DFT results

Task: estimate the DFT-r2SCAN result for C-site Te (Te_C) in 4H-carborundum (polytype 4H, cubic (k) C lattice site, charge state 0).
Answer: Te off-centering distance d_off 0.16 angstrom